Computed values

| formula | case | method | work function Φ [eV] |
|---|---|---|---|
| V6Mo | (100) film, about 9 Å thick ({332} on the underlying cubic axes), with Ti for the outermost V | r²SCAN | 3.5 |